DFT results

ZrSe2 in P-6m2, layer: kind 1 of 3 by r2SCAN+rVV10 -> exfoliation energy 16.7 meV Å⁻², E_exf per atom 67 meV per atom, exfoliation energy for a more favorable stacking order 17.8 meV Å⁻², ionisation energy of the monolayer 6.66 eV
alpha-Al2O3 in #167, F atom occupying an O lattice site neighboring a vacancy on the Al sublattice (F_O–V_Al) by r2SCAN (remark: the host may rearrange around F_O–v_Al(+1)) -> ε(+/0) − Ev 0.34 eV
Pt-Zr-In compound Pt2ZrIn in #225, (110) surface, Pt2ZrIn termination above Pt2ZrIn by r2SCAN -> change in distance of the outermost Pt atoms from the slab midplane on relaxation -0.18 Å, change in distance of the outermost Zr atoms from the slab midplane on relaxation -0.10 Å, change in distance of the outermost In atoms from the slab midplane on relaxation 0.18 Å
bismuth selenide BiSe2 in #12, (20-3) surface, Se termination above Se and Se, from the bulk band edges by HSE06 -> VBM depth below vacuum 6.02 eV